Simulation summary

With rev-vdW-DF2//r2SCAN+rVV10, we obtain for the ligand transfer F* + HI → I* + HF, which hands I to a top Si atom (originally bonded to 3 O and 1 F) on amorphous SiO2 with 4.1 F/nm² (1.45 nm² surface cell) (remark: not checked against measurements; one patch of a glass that a learned potential made; the surface is metastable, as it has a lower form) an adsorption energy before reaction (negative if bound) of -0.21 eV, an E_rxn, isolated reactants to isolated products of 0.74 eV, a reaction energy from the separated reactants to the adsorbed products, before desorption of 0.59 eV and an E_des of the gaseous product of 0.15 eV.